Simulation summary

Pb3Zr2TiO9 in Cm, +1.5% uniaxial strain along [001] | DFT (PBE) | strain energy per atom 1.234 meV atom⁻¹ | uniaxial tensile stress (negative in compression) 1.836 GPa
tetragonal Rb4HCl3 in P4/mmm, tetragonal, -1% (100) biaxial strain | DFT (PBE) | strain energy per atom 1.048 meV atom⁻¹ | average in-plane normal stress (+ tensile, − compressive) -0.270 GPa